DFT results

* AuAg2Sn (Pmm2, orthorhombic), biaxial ε∥ = +1.6%, (010) plane: PET-OMAD-S (machine-learned potential) E_strain 2.438 meV atom⁻¹, mean biaxial stress (tension positive) 1.339 GPa
* GaAl5As6 (P3m1, trigonal): DFT (r2SCAN) atomic volume 23 Å³/atom
* Mo4S7Se (Cm), +1% uniaxial strain along [010]: r2SCAN+D3(BJ) E_strain 1.088 meV atom⁻¹, uniaxial stress (+ tensile, − compressive) 2.033 GPa
* SnNb2Te6, sheet: DFT (PBEsol) theoretical band-gap energy 0.0 eV
* Ag3AuI4 (P3m1, trigonal): PBE+D3(BJ) electron effective mass m* 0.19 m_e
* TiWAl4 (Amm2, orthorhombic): revTPSS DOS near EF (about ±0.2 eV) 0.600 states/eV per atom
* hexagonal Na3Sb, biaxial ε∥ = -0.75%, (0001) plane: DFT (r2SCAN) hole eff. mass (directional harmonic avg.) 0.353 m_e, E_strain 0.634 meV atom⁻¹, mean biaxial stress (tension positive) -0.473 GPa
* β-tin Si: DFT (PBE) DOS near EF (about ±0.2 eV) 0.356 states/eV per atom, mean magnitude of the group velocity on the Fermi surface 12.66 10⁵ m/s
* NbW3Se8 (Pmm2), -1% uniaxial strain along [100]: GFN1-xTB (tight binding) DOS near EF (about ±0.4 eV) 0.304 states/eV per atom, E_strain 0.839 meV atom⁻¹, uniaxial stress (+ tensile, − compressive) -1.552 GPa
* h-BN, uniaxial [11-20] strain of -1.6%: revPBE (remark: doubtful: the cell may not be fully relaxed) electron effective mass m* 0.52 m_e
* ReTe2, 2D sheet: DFT (PBE) vacuum work function 3.9 eV
* ordered PbS0.5Se0.5 (P4/mmm, tetragonal): BLYP atomic volume 31 Å³/atom
* Mg2SnSe6O, sheet: DFT (PBE) theoretical band-gap energy 1.6 eV
* HoMn2Fe4Cd6 (Immm, orthorhombic): DFT (PBE) lattice parameter a 5.148 Å, b-axis lattice constant 9.349 Å, c 9.557 Å
* Ag3MnFe2O6 (P-3m1): PBE+U lattice parameter a 3.093 Å, c 18.74 Å
* BiCuSeO (P4/nmm, tetragonal), at p = 16 GPa: DFT (PBE) (remark: without LO-TO splitting) highest Γ-point phonon frequency 462 cm^-1
* NiCuAl (P3m1, trigonal): EAM (force field) (remark: doubtful: it relaxed to a cell whose proportions differ from the given one's by over 8%) atomic volume 13 Å³/atom
* WMoS2Te2 (P-6m2), +1.6% biaxial strain in the (0001) plane: rVV10 lattice parameter a 3.453 Å, c 13.22 Å, density 7.287 g/cc, average nearest-neighbour interatomic distance 2.623 Å, d_min(W–first shell) 2.748 Å, longest W bond length in the first coordination shell 2.748 Å
* NaNbO2S (P4/mmm): hybrid DFT (HSE06) theoretical minimum vertical band gap 1.644 eV
* CuAlTi2O6 (R3, rhombohedral): MACE-MPA-0 (machine-learned potential) GH 74.99 GPa, E_VRH 198.7 GPa, elastic stiffness c11 333.6 GPa, elastic stiffness c12 176.5 GPa, elastic stiffness c13 107.0 GPa, elastic stiffness c33 280.6 GPa
* Mo2Si3C5 (P3m1, trigonal): DFT (LDA) (remark: doubtful: it includes the strain energy of another functional's geometry) formation enthalpy 0.2 eV atom⁻¹
* LiBiO2 (P63/mmc): SevenNet-l3i5 (machine-learned potential) GH 16.09 GPa, E_VRH 45.33 GPa, elastic stiffness c11 119.4 GPa, elastic stiffness c12 55.11 GPa, elastic stiffness c13 55.39 GPa, elastic stiffness c33 186.5 GPa
* ordered Mg0.5Zn0.5SnO2 (Pmmm, orthorhombic): DFT (r2SCAN) density 5.959 g/cc, average nearest-neighbour interatomic distance 2.107 Å, lattice parameter a 3.152 Å, b-axis lattice constant 4.175 Å, c 8.281 Å, ⟨d⟩ from the Sn site to its 6 NNs 2.452 Å
* W3MoSi8 (Cmmm), +1% biaxial strain in the (100) plane: DFT (PBE) theoretical band-gap energy 0.0 eV